Computed values

| compound | symmetry | system | functional | computed electronic band gap [eV] |
|---|---|---|---|---|
| In2AlP3 | Cm, #8 | (0 1 0)-oriented surface, 6.1 Å film | HSE06 | 1.16 |
| ScCuSe2 | C2/m, #12 | (0 0 1)-oriented surface, 11.7 Å film | PBEsol | 0.73 |
| HfPd2Au | P4/mmm, #123 | - | HSE12s | 0.00 |
| VFePtPd | I-4m2, #119 | (1 0 0)-oriented surface, 3.8 Å film | HSE06 | 0.00 |